Computed values

## PbZrN2 (P3m1, No. 156)
HSE06 hybrid DFT results
calculated band gap: 1.6 eV

## SrCaPb2O6 (P4/mmm, No. 123)
DFT (PBE) results
calculated band gap: 0.0 eV

## Cu2Co3Ni3 (R-3m, No. 166), at 20 GPa
DFT (PBE) results
calculated band gap: 0.0 eV

## Sr2TiSnO6 (I4/m, No. 87)
GW (G0W0@PBE) results
calculated band gap: 4.6 eV